Ca4PtAu2Pb in I4/mmm; r²SCAN; mean atomic volume 24 Å³ per atom